* H-terminated Si(100)-(2×1) (one H per dimer atom) vs. a-SiO2 (4.1 OH/nm²), initial uptake of (1,3-cyclohexadiene)(p-cymene)ruthenium with no inhibitor, 10 Pa precursor partial pressure: transition-state theory on r²SCAN+rVV10 (no better than guessing on published processes) (remark: this method missed its lab check on sticking probabilities; first steps on ideal surfaces, not a film's selectivity; one patch of a glass that a learned potential made; the limits are for a further step that takes 1 s or no time; the slab has a lower form; this approach missed its lab check on selectivity; uptake on H-terminated Si is rough; uptake on SiO2 may be too low) log10(uptake rate on H-terminated Si / uptake rate on SiO2) at 150 °C (lower bound) -13.4, log10(uptake rate on H-terminated Si / uptake rate on SiO2) at 250 °C (lower bound) -10.5, log10(uptake rate on H-terminated Si / uptake rate on SiO2) at 350 °C (lower bound) -8.7, upper limit of log10 selectivity (ratio of uptake rates) for H-terminated Si over SiO2 at 150 °C -1.9, upper limit of log10 selectivity (ratio of uptake rates) for H-terminated Si over SiO2 at 250 °C 1.3, upper limit of log10 selectivity (ratio of uptake rates) for H-terminated Si over SiO2 at 350 °C 3.5